Relaxed structures from a DFT study of the reaction O-H* + O-SnBr3* → (O)2SnBr2* + HBr (later ligand exchange; following O-H* + SnBr4 → O-SnBr3* + HBr; the grafted Sn is bonded to one O of the surface) on amorphous SiO2 with 4.1 OH per nm²

They can include metastable forms and reference structures, such as a clean host or a free molecule. Learned potentials proposed many of the starting structures, and made any amorphous part.

A slab (Br3H11O60Si29Sn), relaxed in r2SCAN+rVV10 with the first 34 atoms held:
104
Lattice="12.0481 0 0 -0.1842 12.0409 0 0 0 25" pbc="T T F"
H 6.495 8.504 6
H 1.397 2.37 6.221
H 5.891 4.253 6.189
H 11.44 11.547 6.235
O 0.269 11.591 6.618
O 0.771 2.226 6.933
O 8.161 3.645 7.092
H 10.633 4.226 7.212
Si 6.606 3.958 7.436
Si 6.571 8.685 7.449
Si 0.771 0.764 7.654
O 7.192 10.182 7.744
H 2.94 4.14 7.884
Si 9.444 3.98 8.027
O 5.941 2.668 8.148
O 7.549 7.546 8.092
O 5.076 8.57 8.086
O 2.237 0.405 8.21
O 6.488 5.182 8.481
O 9.145 0.083 8.704
O 11.695 0.874 8.784
O 9.067 5.368 8.81
O 3.884 10.753 8.875
O 9.703 2.679 8.951
Si 7.654 6.183 8.968
Si 7.948 10.878 9.001
Si 3.326 0.06 9.347
Si 10.2 1.178 9.301
Si 4.285 9.267 9.312
O 8.806 9.659 9.647
O 2.968 8.441 9.835
O 6.863 11.426 10.101
O 5.329 9.28 10.562
O 2.308 11.819 10.685
Si 3.009 4.289 9.332
O 2.995 5.884 9.47
O 4.472 1.164 9.661
Si 5.367 2.515 9.67
O 4.382 3.746 9.988
O 1.803 3.574 10.15
O 7.317 6.419 10.535
Si 2.847 7.022 10.574
O 6.531 2.625 10.81
O 10.348 1.088 10.902
Si 9.201 9.469 11.212
O 1.403 6.807 11.286
O 10.694 9.977 11.484
O 11.729 3.26 11.566
O 4.134 7.028 11.575
Si 1.297 3.303 11.668
O 8.998 7.956 11.713
Si 7.109 11.487 11.705
O 9.047 3.172 11.789
Si 10.452 2.344 11.929
Si 4.958 8.402 11.91
O 7.959 0.86 12.042
Si 7.608 2.434 12.013
Si 7.65 7.083 11.963
Si 2.013 0.279 12.143
O 8.187 10.362 12.1
O 1.956 1.914 12.226
O 0.338 11.777 12.367
O 6.405 8 12.49
O 1.693 4.578 12.624
Si 1.176 6.123 12.743
O 5.868 11.313 12.727
O 3.961 9.257 12.845
Si 11.435 10.56 12.795
O 7.93 6.049 13.168
O 11.709 6.146 13.342
O 0.247 9.305 13.345
O 2.768 11.624 13.272
O 10.722 1.799 13.418
O 7.127 2.762 13.524
O 1.964 7.157 13.732
O 10.362 11.197 13.85
Si 3.373 10.276 13.958
Si 1.18 8.454 14.366
Si 5.956 11.276 14.379
Si 10.296 0.652 14.479
H 8.023 10.414 14.511
Si 8.235 6.467 14.721
O 9.703 7.187 14.735
O 8.746 0.942 14.818
Si 11.198 6.615 14.83
O 6.223 0.73 14.947
Si 7.383 1.852 14.873
O 2.289 9.495 14.886
O 7.138 10.263 14.863
O 4.578 10.671 14.938
H 7.032 8.346 15.137
O 7.115 7.408 15.367
O 0.148 7.769 15.421
O 8.351 5.116 15.626
O 11.222 0.699 15.798
Br 1.969 3.14 15.778
O 11.176 5.334 15.832
H 9.255 4.946 15.932
H 7.539 3.701 16.066
O 7.32 2.757 16.186
H 10.981 1.283 16.524
Sn 0.374 4.455 17.058
Br 10.833 3.059 18.31
Br 1.442 6.114 18.479

A slab (Br3H11O60Si29Sn), relaxed in r2SCAN+rVV10 with the first 34 atoms held:
104
Lattice="12.0481 0 0 -0.1842 12.0409 0 0 0 25" pbc="T T F"
H 6.495 8.504 6
H 1.397 2.37 6.221
H 5.891 4.253 6.189
H 11.44 11.547 6.235
O 0.269 11.591 6.618
O 0.771 2.226 6.933
O 8.161 3.645 7.092
H 10.633 4.226 7.212
Si 6.606 3.958 7.436
Si 6.571 8.685 7.449
Si 0.771 0.764 7.654
O 7.192 10.182 7.744
H 2.94 4.14 7.884
Si 9.444 3.98 8.027
O 5.941 2.668 8.148
O 7.549 7.546 8.092
O 5.076 8.57 8.086
O 2.237 0.405 8.21
O 6.488 5.182 8.481
O 9.145 0.083 8.704
O 11.695 0.874 8.784
O 9.067 5.368 8.81
O 3.884 10.753 8.875
O 9.703 2.679 8.951
Si 7.654 6.183 8.968
Si 7.948 10.878 9.001
Si 3.326 0.06 9.347
Si 10.2 1.178 9.301
Si 4.285 9.267 9.312
O 8.806 9.659 9.647
O 2.968 8.441 9.835
O 6.863 11.426 10.101
O 5.329 9.28 10.562
O 2.308 11.819 10.685
Si 3.01 4.29 9.33
O 2.996 5.886 9.466
O 4.47 1.165 9.662
Si 5.366 2.516 9.67
O 4.382 3.748 9.987
O 1.804 3.575 10.148
O 7.319 6.421 10.535
Si 2.848 7.021 10.573
O 6.528 2.628 10.811
O 10.351 1.093 10.902
Si 9.197 9.472 11.215
O 1.403 6.805 11.282
O 10.685 9.993 11.496
O 11.73 3.269 11.561
O 4.134 7.027 11.574
Si 1.297 3.307 11.666
O 8.999 7.959 11.715
Si 7.107 11.488 11.706
O 9.043 3.177 11.783
Si 10.45 2.355 11.921
Si 4.959 8.4 11.909
O 7.96 0.862 12.033
Si 7.607 2.435 12.013
Si 7.653 7.083 11.965
Si 2.013 0.281 12.141
O 8.183 10.363 12.103
O 1.953 1.915 12.224
O 0.337 11.783 12.377
O 6.404 7.997 12.492
O 1.699 4.579 12.624
Si 1.178 6.123 12.741
O 5.866 11.316 12.73
O 3.957 9.256 12.84
Si 11.428 10.57 12.808
O 7.936 6.045 13.165
O 11.713 6.139 13.343
O 0.239 9.31 13.35
O 2.764 11.628 13.275
O 10.72 1.813 13.411
O 7.128 2.756 13.524
O 1.964 7.163 13.727
O 10.378 11.217 13.882
Si 3.37 10.274 13.954
Si 1.174 8.453 14.365
Si 5.952 11.275 14.383
Si 10.286 0.685 14.485
H 8.028 10.455 14.59
Si 8.245 6.448 14.722
O 9.711 7.167 14.745
O 8.727 0.915 14.801
Si 11.208 6.598 14.838
O 6.209 0.73 14.947
Si 7.376 1.845 14.876
O 2.281 9.5 14.883
O 7.128 10.262 14.876
O 4.572 10.666 14.936
H 7.039 8.323 15.143
O 7.123 7.385 15.373
O 0.146 7.767 15.42
O 8.365 5.09 15.615
Br 1.834 2.927 15.714
H 0 0.996 15.843
O 11.204 5.314 15.835
O 11.094 0.882 15.869
H 9.266 4.923 15.932
H 7.546 3.687 16.074
O 7.307 2.747 16.188
Sn 0.414 4.425 17.048
Br 1.815 6.096 18.132
Br 10.977 3.249 18.567

A slab (Br3H11O60Si29Sn), relaxed in r2SCAN+rVV10 with the first 34 atoms held:
104
Lattice="12.0481 0 0 -0.1842 12.0409 0 0 0 25" pbc="T T F"
H 6.495 8.504 6
H 1.397 2.37 6.221
H 5.891 4.253 6.189
H 11.44 11.547 6.235
O 0.269 11.591 6.618
O 0.771 2.226 6.933
O 8.161 3.645 7.092
H 10.633 4.226 7.212
Si 6.606 3.958 7.436
Si 6.571 8.685 7.449
Si 0.771 0.764 7.654
O 7.192 10.182 7.744
H 2.94 4.14 7.884
Si 9.444 3.98 8.027
O 5.941 2.668 8.148
O 7.549 7.546 8.092
O 5.076 8.57 8.086
O 2.237 0.405 8.21
O 6.488 5.182 8.481
O 9.145 0.083 8.704
O 11.695 0.874 8.784
O 9.067 5.368 8.81
O 3.884 10.753 8.875
O 9.703 2.679 8.951
Si 7.654 6.183 8.968
Si 7.948 10.878 9.001
Si 3.326 0.06 9.347
Si 10.2 1.178 9.301
Si 4.285 9.267 9.312
O 8.806 9.659 9.647
O 2.968 8.441 9.835
O 6.863 11.426 10.101
O 5.329 9.28 10.562
O 2.308 11.819 10.685
Si 3.024 4.301 9.327
O 3.047 5.897 9.457
O 4.471 1.161 9.657
Si 5.362 2.51 9.66
O 4.383 3.739 9.994
O 1.803 3.619 10.147
O 7.316 6.45 10.523
Si 2.863 7.022 10.568
O 6.542 2.608 10.772
O 10.354 1.101 10.901
O 1.406 6.79 11.247
Si 9.168 9.473 11.225
O 11.721 3.298 11.523
O 10.638 10.035 11.508
O 4.126 7.041 11.595
O 9.04 3.185 11.743
Si 1.287 3.33 11.655
Si 7.086 11.505 11.708
O 8.998 7.962 11.752
Si 10.452 2.379 11.902
Si 4.975 8.402 11.928
O 7.979 0.863 12.038
Si 7.613 2.436 11.973
Si 7.667 7.053 11.975
Si 1.993 0.3 12.128
O 8.12 10.336 12.112
O 1.944 1.936 12.203
O 0.308 11.822 12.348
O 6.406 7.936 12.527
O 1.669 4.591 12.638
Si 1.162 6.145 12.715
O 5.836 11.385 12.725
Si 11.39 10.629 12.807
O 4.004 9.277 12.874
O 7.991 5.9 13.047
O 11.692 6.179 13.301
O 2.738 11.634 13.251
O 10.742 1.86 13.393
O 0.195 9.369 13.355
O 7.076 2.794 13.454
O 1.924 7.208 13.696
O 10.332 11.28 13.873
Si 3.365 10.307 13.954
H 7.824 10.196 14.237
Si 1.136 8.496 14.345
Si 5.927 11.363 14.385
Si 10.279 0.756 14.47
Si 8.527 5.675 14.561
O 9.211 4.194 14.704
O 8.738 1.079 14.827
Si 7.352 1.933 14.825
Br 4.17 4.042 14.773
O 6.185 0.83 14.944
Si 11.278 6.524 14.857
O 9.691 6.775 14.897
O 2.257 9.529 14.863
O 7.144 10.429 14.878
O 4.533 10.778 14.944
H 10.107 4.174 15.077
O 0.094 7.802 15.392
O 7.343 5.83 15.624
O 11.235 0.988 15.757
O 11.548 5.211 15.793
H 0.398 4.938 15.995
O 7.212 2.911 16.116
H 7.994 3.472 16.206
Sn 5.57 5.382 16.271
Br 4.53 7.606 16.343
H 11.135 0.422 16.523
Br 5.716 4.593 18.579

A slab (Br3H11O60Si29Sn), relaxed in r2SCAN+rVV10 with the first 34 atoms held:
104
Lattice="12.0481 0 0 -0.1842 12.0409 0 0 0 25" pbc="T T F"
H 6.495 8.504 6
H 1.397 2.37 6.221
H 5.891 4.253 6.189
H 11.44 11.547 6.236
O 0.269 11.59 6.618
O 0.771 2.226 6.933
O 8.161 3.645 7.092
H 10.634 4.226 7.212
Si 6.606 3.958 7.436
Si 6.571 8.685 7.449
Si 0.771 0.764 7.654
O 7.192 10.182 7.744
H 2.94 4.14 7.884
Si 9.444 3.98 8.027
O 5.941 2.668 8.148
O 7.549 7.546 8.092
O 5.076 8.57 8.086
O 2.237 0.405 8.21
O 6.488 5.182 8.481
O 9.145 0.083 8.704
O 11.695 0.874 8.784
O 9.067 5.368 8.81
O 3.884 10.753 8.875
O 9.703 2.679 8.951
Si 7.654 6.183 8.968
Si 7.948 10.878 9
Si 3.326 0.06 9.346
Si 10.2 1.178 9.301
Si 4.285 9.267 9.312
O 8.806 9.659 9.647
O 2.968 8.441 9.835
O 6.863 11.426 10.101
O 5.329 9.28 10.562
O 2.308 11.819 10.685
Si 3.009 4.289 9.332
O 2.994 5.884 9.47
O 4.472 1.164 9.661
Si 5.367 2.515 9.671
O 4.382 3.746 9.988
O 1.803 3.573 10.149
O 7.317 6.419 10.535
Si 2.847 7.022 10.575
O 6.531 2.624 10.811
O 10.348 1.088 10.903
Si 9.201 9.468 11.212
O 1.403 6.807 11.287
O 10.694 9.977 11.483
O 11.729 3.261 11.565
O 4.134 7.028 11.576
Si 1.297 3.303 11.668
O 8.998 7.956 11.713
Si 7.11 11.486 11.705
O 9.047 3.171 11.788
Si 10.452 2.345 11.929
Si 4.958 8.402 11.91
O 7.959 0.859 12.044
Si 7.609 2.433 12.014
Si 7.65 7.083 11.963
Si 2.013 0.279 12.143
O 8.188 10.362 12.1
O 1.955 1.914 12.226
O 0.338 11.777 12.367
O 6.405 8 12.491
O 1.694 4.578 12.623
Si 1.176 6.123 12.744
O 5.868 11.311 12.726
O 3.961 9.256 12.845
Si 11.434 10.561 12.795
O 7.93 6.047 13.166
O 11.71 6.144 13.344
O 0.246 9.305 13.345
O 2.768 11.624 13.272
O 10.723 1.8 13.417
O 7.129 2.762 13.525
O 1.964 7.157 13.734
O 10.36 11.198 13.849
Si 3.373 10.276 13.957
Si 1.18 8.455 14.366
Si 5.958 11.273 14.378
Si 10.3 0.653 14.479
H 8.025 10.41 14.515
Si 8.236 6.463 14.719
O 9.702 7.188 14.733
O 8.752 0.948 14.825
Si 11.197 6.617 14.831
O 6.229 0.726 14.945
Si 7.385 1.852 14.875
O 2.288 9.496 14.886
O 7.138 10.259 14.864
O 4.578 10.671 14.938
H 7.028 8.337 15.138
O 7.114 7.4 15.369
O 0.147 7.771 15.422
O 8.358 5.11 15.621
O 11.232 0.694 15.795
Br 1.97 3.164 15.787
O 11.172 5.339 15.837
H 9.262 4.945 15.928
H 7.537 3.7 16.068
O 7.31 2.757 16.187
H 11.003 1.287 16.518
Sn 0.366 4.463 17.069
Br 10.823 3.051 18.301
Br 1.412 6.121 18.508

A slab (Br2H10O60Si29Sn), relaxed in r2SCAN+rVV10 with the first 34 atoms held:
102
Lattice="12.0481 0 0 -0.1842 12.0409 0 0 0 25" pbc="T T F"
H 6.495 8.504 6
H 1.397 2.37 6.221
H 5.891 4.253 6.189
H 11.44 11.547 6.236
O 0.269 11.59 6.618
O 0.771 2.226 6.933
O 8.161 3.645 7.092
H 10.634 4.226 7.212
Si 6.606 3.958 7.436
Si 6.571 8.685 7.449
Si 0.771 0.764 7.654
O 7.192 10.182 7.744
H 2.94 4.14 7.884
Si 9.444 3.98 8.027
O 5.941 2.668 8.148
O 7.549 7.546 8.092
O 5.076 8.57 8.086
O 2.237 0.405 8.21
O 6.488 5.182 8.481
O 9.145 0.083 8.704
O 11.695 0.874 8.784
O 9.067 5.368 8.81
O 3.884 10.753 8.875
O 9.703 2.679 8.951
Si 7.654 6.183 8.968
Si 7.948 10.878 9
Si 3.326 0.06 9.346
Si 10.2 1.178 9.301
Si 4.285 9.267 9.312
O 8.806 9.659 9.647
O 2.968 8.441 9.835
O 6.863 11.426 10.101
O 5.329 9.28 10.562
O 2.308 11.819 10.685
Si 3.015 4.298 9.331
O 3.007 5.894 9.465
O 4.47 1.165 9.661
Si 5.364 2.516 9.667
O 4.386 3.749 9.987
O 1.809 3.598 10.159
O 7.333 6.412 10.542
Si 2.845 7.022 10.579
O 6.537 2.618 10.795
O 10.353 1.094 10.902
Si 9.197 9.473 11.214
O 1.405 6.79 11.292
O 10.683 10.007 11.487
O 11.736 3.275 11.556
O 4.132 7.031 11.58
Si 1.304 3.321 11.676
O 9.003 7.961 11.721
Si 7.11 11.492 11.702
O 9.05 3.181 11.764
Si 10.459 2.361 11.916
Si 4.961 8.401 11.911
O 7.967 0.863 12.045
Si 7.617 2.438 11.994
Si 7.659 7.079 11.973
Si 2.017 0.294 12.139
O 8.181 10.362 12.103
O 1.963 1.926 12.22
O 0.335 11.809 12.376
O 6.408 7.995 12.486
O 1.695 4.581 12.652
O 5.864 11.323 12.718
Si 1.18 6.129 12.766
O 3.97 9.264 12.846
Si 11.426 10.591 12.795
O 7.94 6.058 13.195
O 0.251 9.344 13.335
O 2.772 11.638 13.268
O 10.72 1.825 13.406
O 11.72 6.149 13.381
O 7.129 2.782 13.496
O 1.967 7.195 13.723
O 10.361 11.234 13.865
Si 3.381 10.289 13.951
Si 1.177 8.484 14.359
Si 5.962 11.29 14.368
Si 10.296 0.702 14.487
H 8.037 10.44 14.475
Si 8.228 6.513 14.743
O 9.709 7.211 14.764
O 6.233 0.745 14.926
O 8.758 1.012 14.853
Si 7.37 1.885 14.855
Si 11.216 6.632 14.87
O 2.286 9.53 14.881
O 7.16 10.295 14.851
O 4.588 10.683 14.933
H 7.072 8.439 15.128
O 7.122 7.496 15.351
O 0.142 7.829 15.417
O 8.309 5.198 15.711
H 12.032 0.487 15.9
O 11.148 0.852 15.85
H 7.371 3.783 15.946
O 11.255 5.395 15.911
O 7.218 2.838 16.129
Sn 9.728 5.081 17.088
Br 9.938 2.956 18.2
Br 9.438 6.947 18.63

A slab (Br2H10O60Si29Sn), relaxed in r2SCAN+rVV10 with the first 34 atoms held:
102
Lattice="12.0481 0 0 -0.1842 12.0409 0 0 0 25" pbc="T T F"
H 6.495 8.504 6
H 1.397 2.37 6.221
H 5.891 4.253 6.189
H 11.44 11.547 6.236
O 0.269 11.59 6.618
O 0.771 2.226 6.933
O 8.161 3.645 7.092
H 10.634 4.226 7.212
Si 6.606 3.958 7.436
Si 6.571 8.685 7.449
Si 0.771 0.764 7.654
O 7.192 10.182 7.744
H 2.94 4.14 7.884
Si 9.444 3.98 8.027
O 5.941 2.668 8.148
O 7.549 7.546 8.092
O 5.076 8.57 8.086
O 2.237 0.405 8.21
O 6.488 5.182 8.481
O 9.145 0.083 8.704
O 11.695 0.874 8.784
O 9.067 5.368 8.81
O 3.884 10.753 8.875
O 9.703 2.679 8.951
Si 7.654 6.183 8.968
Si 7.948 10.878 9
Si 3.326 0.06 9.346
Si 10.2 1.178 9.301
Si 4.285 9.267 9.312
O 8.806 9.659 9.647
O 2.968 8.441 9.835
O 6.863 11.426 10.101
O 5.329 9.28 10.562
O 2.308 11.819 10.685
Si 3.026 4.289 9.315
O 3.035 5.886 9.422
O 4.466 1.165 9.655
Si 5.359 2.514 9.663
O 4.389 3.751 9.988
O 1.818 3.552 10.105
O 7.325 6.411 10.538
Si 2.849 7.007 10.537
O 6.514 2.612 10.8
O 10.339 1.11 10.903
O 1.38 6.749 11.179
Si 9.164 9.493 11.243
O 11.723 3.309 11.464
Si 1.293 3.29 11.614
O 4.12 7.013 11.558
O 9.002 3.217 11.708
O 8.984 7.97 11.721
O 10.607 10.052 11.661
Si 7.072 11.507 11.708
Si 10.426 2.431 11.845
Si 4.947 8.385 11.902
Si 7.59 2.45 11.997
Si 7.648 7.077 11.969
Si 1.993 0.252 12.146
O 7.942 0.874 12.057
O 8.117 10.359 12.115
O 1.901 1.89 12.199
O 0.33 11.737 12.408
O 6.387 7.974 12.489
O 1.722 4.557 12.565
Si 1.163 6.093 12.649
O 5.81 11.344 12.708
O 3.955 9.233 12.846
Si 11.371 10.625 12.971
O 11.704 6.035 13.248
O 7.944 6.052 13.178
O 2.736 11.581 13.276
O 10.68 1.977 13.36
O 7.108 2.814 13.498
O 1.914 7.195 13.586
O 0.052 9.321 13.603
Si 3.333 10.225 13.963
O 10.434 11.429 14.066
Si 1.108 8.367 14.403
Si 5.899 11.304 14.36
Si 10.295 0.937 14.53
Si 8.254 6.462 14.734
H 8.009 10.609 14.652
O 8.72 1.075 14.844
Si 11.245 6.323 14.799
O 9.789 7 14.798
O 6.179 0.765 14.901
Si 7.309 1.916 14.865
O 2.253 9.412 14.875
O 7.11 10.333 14.86
O 4.54 10.663 14.93
H 7.133 8.437 15.07
O 7.215 7.51 15.343
O 0.217 7.453 15.43
O 11.149 4.899 15.594
Br 2.228 3.15 15.675
O 8.217 5.128 15.675
O 11.166 1.464 15.795
H 9.101 4.904 15.996
H 7.354 3.756 16.08
O 7.136 2.809 16.173
Sn 11.924 3.208 16.28
Br 11.417 3.39 18.649

A slab (Br2H10O60Si29Sn), relaxed in r2SCAN+rVV10 with the first 34 atoms held:
102
Lattice="12.0481 0 0 -0.1842 12.0409 0 0 0 25" pbc="T T F"
H 6.495 8.504 6
H 1.397 2.37 6.221
H 5.891 4.253 6.189
H 11.44 11.547 6.236
O 0.269 11.59 6.618
O 0.771 2.226 6.933
O 8.161 3.645 7.092
H 10.634 4.226 7.212
Si 6.606 3.958 7.436
Si 6.571 8.685 7.449
Si 0.771 0.764 7.654
O 7.192 10.182 7.744
H 2.94 4.14 7.884
Si 9.444 3.98 8.027
O 5.941 2.668 8.148
O 7.549 7.546 8.092
O 5.076 8.57 8.086
O 2.237 0.405 8.21
O 6.488 5.182 8.481
O 9.145 0.083 8.704
O 11.695 0.874 8.784
O 9.067 5.368 8.81
O 3.884 10.753 8.875
O 9.703 2.679 8.951
Si 7.654 6.183 8.968
Si 7.948 10.878 9
Si 3.326 0.06 9.346
Si 10.2 1.178 9.301
Si 4.285 9.267 9.312
O 8.806 9.659 9.647
O 2.968 8.441 9.835
O 6.863 11.426 10.101
O 5.329 9.28 10.562
O 2.308 11.819 10.685
Si 3.014 4.298 9.331
O 3.007 5.894 9.464
O 4.47 1.165 9.659
Si 5.363 2.515 9.667
O 4.385 3.75 9.987
O 1.808 3.598 10.159
O 7.331 6.411 10.542
Si 2.845 7.022 10.578
O 6.532 2.618 10.801
O 10.35 1.094 10.902
Si 9.201 9.472 11.213
O 1.405 6.789 11.29
O 10.688 9.996 11.488
O 11.734 3.276 11.552
O 4.132 7.031 11.58
Si 1.302 3.317 11.675
O 9.003 7.96 11.72
Si 7.112 11.49 11.702
O 9.047 3.184 11.755
Si 10.455 2.365 11.912
Si 4.959 8.403 11.911
Si 7.617 2.438 11.994
Si 7.658 7.082 11.97
Si 2.014 0.29 12.141
O 7.964 0.862 12.051
O 8.183 10.361 12.099
O 1.959 1.923 12.217
O 0.332 11.803 12.37
O 6.407 7.996 12.487
O 1.692 4.579 12.651
O 5.865 11.317 12.717
Si 1.179 6.127 12.762
O 3.971 9.263 12.849
Si 11.428 10.587 12.798
O 7.94 6.062 13.194
O 0.247 9.338 13.345
O 2.774 11.632 13.264
O 10.707 1.836 13.406
O 11.717 6.144 13.376
O 7.143 2.783 13.504
O 1.963 7.19 13.723
O 10.343 11.228 13.846
Si 3.379 10.288 13.955
Si 1.179 8.482 14.365
Si 5.963 11.284 14.366
Si 10.313 0.69 14.476
H 8.046 10.453 14.503
Si 8.224 6.519 14.739
O 9.711 7.202 14.778
O 6.245 0.74 14.923
O 8.774 1.008 14.868
Si 7.385 1.875 14.853
Si 11.22 6.627 14.864
O 2.293 9.518 14.884
O 7.161 10.291 14.852
O 4.59 10.682 14.933
H 7.073 8.448 15.125
O 7.126 7.505 15.354
O 0.146 7.815 15.421
O 8.291 5.2 15.707
O 11.293 0.722 15.755
H 7.34 3.774 15.94
O 11.256 5.379 15.902
O 7.244 2.826 16.135
H 11.23 1.464 16.363
Sn 9.72 5.063 17.059
Br 10.009 2.893 18.117
Br 9.413 6.818 18.714

A slab (Br2H10O60Si29Sn), relaxed in r2SCAN+rVV10 with the first 34 atoms held:
102
Lattice="12.0481 0 0 -0.1842 12.0409 0 0 0 25" pbc="T T F"
H 6.495 8.504 6
H 1.397 2.37 6.221
H 5.891 4.253 6.189
H 11.44 11.547 6.236
O 0.269 11.59 6.618
O 0.771 2.226 6.933
O 8.161 3.645 7.092
H 10.634 4.226 7.212
Si 6.606 3.958 7.436
Si 6.571 8.685 7.449
Si 0.771 0.764 7.654
O 7.192 10.182 7.744
H 2.94 4.14 7.884
Si 9.444 3.98 8.027
O 5.941 2.668 8.148
O 7.549 7.546 8.092
O 5.076 8.57 8.086
O 2.237 0.405 8.21
O 6.488 5.182 8.481
O 9.145 0.083 8.704
O 11.695 0.874 8.784
O 9.067 5.368 8.81
O 3.884 10.753 8.875
O 9.703 2.679 8.951
Si 7.654 6.183 8.968
Si 7.948 10.878 9
Si 3.326 0.06 9.346
Si 10.2 1.178 9.301
Si 4.285 9.267 9.312
O 8.806 9.659 9.647
O 2.968 8.441 9.835
O 6.863 11.426 10.101
O 5.329 9.28 10.562
O 2.308 11.819 10.685
Si 3.013 4.298 9.331
O 3.005 5.894 9.464
O 4.47 1.165 9.66
Si 5.363 2.516 9.667
O 4.385 3.75 9.987
O 1.807 3.597 10.159
O 7.331 6.411 10.542
Si 2.845 7.022 10.578
O 6.532 2.618 10.801
O 10.35 1.094 10.902
Si 9.202 9.473 11.213
O 1.405 6.79 11.292
O 10.689 9.996 11.488
O 11.734 3.276 11.553
O 4.132 7.03 11.579
Si 1.302 3.317 11.675
O 9.003 7.96 11.72
Si 7.111 11.491 11.702
O 9.047 3.184 11.756
Si 10.455 2.365 11.912
Si 4.959 8.403 11.911
Si 7.616 2.439 11.995
Si 7.658 7.082 11.97
Si 2.015 0.29 12.141
O 7.963 0.863 12.05
O 8.184 10.362 12.099
O 1.96 1.923 12.217
O 0.333 11.803 12.371
O 6.407 7.996 12.486
O 1.693 4.579 12.651
O 5.866 11.316 12.716
Si 1.18 6.127 12.764
O 3.971 9.262 12.848
Si 11.428 10.587 12.799
O 7.941 6.063 13.195
O 0.247 9.338 13.345
O 2.776 11.632 13.264
O 10.707 1.835 13.407
O 11.718 6.143 13.379
O 7.141 2.784 13.503
O 1.963 7.189 13.725
O 10.343 11.228 13.846
Si 3.38 10.288 13.955
Si 1.179 8.483 14.365
Si 5.964 11.284 14.366
Si 10.311 0.689 14.476
H 8.045 10.447 14.487
Si 8.225 6.519 14.74
O 9.712 7.202 14.779
O 6.243 0.74 14.922
O 8.773 1.01 14.866
Si 7.383 1.875 14.853
Si 11.221 6.627 14.866
O 2.294 9.518 14.884
O 7.164 10.292 14.85
O 4.592 10.68 14.933
H 7.076 8.45 15.125
O 7.127 7.507 15.353
O 0.147 7.815 15.422
O 8.292 5.2 15.708
O 11.289 0.721 15.757
H 7.343 3.774 15.94
O 11.257 5.38 15.905
O 7.241 2.826 16.135
H 11.223 1.464 16.364
Sn 9.721 5.065 17.062
Br 10.004 2.893 18.116
Br 9.414 6.816 18.721
